Computed values

* adsorbed F atom on Rh(211): r2SCAN+rVV10//rev-vdW-DF2 (remark: the same calculation in rev-vdW-DF2 missed its lab check on binding energies; the slab's lower magnetic state isn't used) harmonic free energy of adsorption at 10 Pa (200 °C) -3.25 eV, harmonic free energy of adsorption at 10 Pa (300 °C) -3.04 eV, harmonic free energy of adsorption at 10 Pa (400 °C) -2.84 eV
* MoO2Br on the (111) surface of molybdenum: optB88-vdW//rev-vdW-DF2 (remark: the same calculation in rev-vdW-DF2 missed its lab check on binding energies) harmonic free energy of adsorption at 10 Pa (200 °C) -5.38 eV, harmonic free energy of adsorption at 10 Pa (300 °C) -5.07 eV, harmonic free energy of adsorption at 10 Pa (400 °C) -4.77 eV
* c-CH(CH2CH3)CH2CH2CH2CH2/Ru(10-15): optB88-vdW//rev-vdW-DF2 (remark: the same calculation in rev-vdW-DF2 missed its lab check on binding energies) harmonic free energy of adsorption at 10 Pa (200 °C) 0.13 eV, harmonic free energy of adsorption at 10 Pa (300 °C) 0.40 eV, harmonic free energy of adsorption at 10 Pa (400 °C) 0.66 eV
* O2 adsorbed on Si-terminated IrSi(011) (axes b < a < c): rev-vdW-DF2 (remark: this method missed its lab check on binding energies; some starts fell apart, so it may be short-lived) harmonic free energy of adsorption at 10 Pa (200 °C) -1.03 eV, harmonic free energy of adsorption at 10 Pa (300 °C) -0.79 eV, harmonic free energy of adsorption at 10 Pa (400 °C) -0.54 eV
* HCN adsorbed on Ni/Si-terminated NiSi(111): rev-vdW-DF2 (remark: this method missed its lab check on binding energies) harmonic free energy of adsorption at 10 Pa (200 °C) -0.83 eV, harmonic free energy of adsorption at 10 Pa (300 °C) -0.56 eV, harmonic free energy of adsorption at 10 Pa (400 °C) -0.29 eV
* Al(C2H5)3 on Al-terminated θ-CuAl2(001): optB88-vdW//rev-vdW-DF2 (remark: the same calculation in rev-vdW-DF2 missed its lab check on binding energies) harmonic free energy of adsorption at 10 Pa (200 °C) 0.09 eV, harmonic free energy of adsorption at 10 Pa (300 °C) 0.37 eV, harmonic free energy of adsorption at 10 Pa (400 °C) 0.65 eV
* SiH3F on the (211) surface of iridium: optB88-vdW//rev-vdW-DF2 (remark: the same calculation in rev-vdW-DF2 missed its lab check on binding energies; some starts fell apart, so it may be short-lived) harmonic free energy of adsorption at 10 Pa (200 °C) 0.65 eV, harmonic free energy of adsorption at 10 Pa (300 °C) 0.86 eV, harmonic free energy of adsorption at 10 Pa (400 °C) 1.06 eV
* CpH adsorbed on Si-terminated tetragonal MoSi2(112): rev-vdW-DF2 (remark: this method missed its lab check on binding energies) harmonic free energy of adsorption at 10 Pa (200 °C) -0.41 eV, harmonic free energy of adsorption at 10 Pa (300 °C) -0.12 eV, harmonic free energy of adsorption at 10 Pa (400 °C) 0.16 eV
* AlH2(Me-amd) adsorbed on Al/Co-terminated CoAl(110), Me-amd: N,N'-dimethylacetamidinate: r2SCAN+rVV10//rev-vdW-DF2 (remark: the same calculation in rev-vdW-DF2 missed its lab check on binding energies; the slab's lower magnetic state isn't used) harmonic free energy of adsorption at 10 Pa (200 °C) -2.90 eV, harmonic free energy of adsorption at 10 Pa (300 °C) -2.63 eV, harmonic free energy of adsorption at 10 Pa (400 °C) -2.36 eV
* MoF3 on β-Mo2N(001) with both Mo and N atoms in the terminating layer: r2SCAN+rVV10//rev-vdW-DF2 (remark: the same calculation in rev-vdW-DF2 missed its lab check on binding energies) harmonic free energy of adsorption at 10 Pa (200 °C) -3.42 eV, harmonic free energy of adsorption at 10 Pa (300 °C) -3.13 eV, harmonic free energy of adsorption at 10 Pa (400 °C) -2.84 eV
* CH3NCH2 on the silicon-terminated (021) surface of C49-phase TiSi2 (lattice parameters a < c < b): RPBE//rev-vdW-DF2 (remark: the same calculation in rev-vdW-DF2 missed its lab check on binding energies) harmonic free energy of adsorption at 10 Pa (200 °C) 0.69 eV, harmonic free energy of adsorption at 10 Pa (300 °C) 0.97 eV, harmonic free energy of adsorption at 10 Pa (400 °C) 1.24 eV
* CH3C(CH3)NH adsorbed on Al-terminated Al3Ta(110): optB88-vdW//rev-vdW-DF2 (remark: the same calculation in rev-vdW-DF2 missed its lab check on binding energies) harmonic free energy of adsorption at 10 Pa (200 °C) -0.03 eV, harmonic free energy of adsorption at 10 Pa (300 °C) 0.22 eV, harmonic free energy of adsorption at 10 Pa (400 °C) 0.47 eV
* cyclo[CH2CH2CH2CH2CH2]* on Hf/N-terminated HfN(100): optB88-vdW//rev-vdW-DF2 (remark: the same calculation in rev-vdW-DF2 missed its lab check on binding energies; the program warned about an electronic state) harmonic free energy of adsorption at 10 Pa (200 °C) 0.54 eV, harmonic free energy of adsorption at 10 Pa (300 °C) 0.78 eV, harmonic free energy of adsorption at 10 Pa (400 °C) 1.01 eV
* SiH3N(C(CH3)(NCH3))(CH3) adsorbed on Cu(111): optB88-vdW//rev-vdW-DF2 (remark: the same calculation in rev-vdW-DF2 missed its lab check on binding energies; some starts fell apart, so it may be short-lived) harmonic free energy of adsorption at 10 Pa (200 °C) 0.64 eV, harmonic free energy of adsorption at 10 Pa (300 °C) 0.95 eV, harmonic free energy of adsorption at 10 Pa (400 °C) 1.26 eV
* surface-bound MoO2I on silicon-terminated Mo3Si(110): optB88-vdW//rev-vdW-DF2 (remark: the same calculation in rev-vdW-DF2 missed its lab check on binding energies) harmonic free energy of adsorption at 10 Pa (200 °C) -3.11 eV, harmonic free energy of adsorption at 10 Pa (300 °C) -2.80 eV, harmonic free energy of adsorption at 10 Pa (400 °C) -2.50 eV